DFT results

r2SCAN+rVV10 gives zinc- and hafnium-codoped wurtzite AlN, with 25% and 25% of cation sites occupied, respectively (stress-free, one quasi-random Al24Zn12Hf12N48 cell, uniform polarization reversal through the layered hexagonal structure) an average volume per cation in the transition-state structure of 22.57 Å^3, a c/a ratio at the transition state of 1.274 and a calculated bandgap (at the transition state) of 1.33 eV. optB88-vdW//rev-vdW-DF2 predicts that HCOOH(ads) → COOH(ads) + H(ads) on Mo(110) at an O precoverage of 10.7 nm⁻² (1.12 nm² cell) (remark: the same calculation in rev-vdW-DF2 missed its lab check on clean surfaces' barriers; the layer rearranges into a lower form than its reference; the layer has a lower arrangement that the search missed; the barrier may be far too high, as the path may not begin at the reactant's lowest pose; counts from the reactant's rearranged layer; the top may be too high, as its layer is in a higher form than the reactant's) has a transition-state energy relative to the adsorbed reactant of 0.84 eV and a reverse E$_{a}$ relative to isolated adsorbed products of 1.36 eV.